Computed values

compound, method, result
MoTeS on HgI2, r2SCAN+rVV10 with HSE06 band edges, conduction band offset E_c(MoTeS) − E_c(HgI2) -0.851 eV
bilayer with PtSSe on top of PdS2, r2SCAN+rVV10 with HSE06 band edges, conduction band offset E_c(PtSSe) − E_c(PdS2) 0.120 eV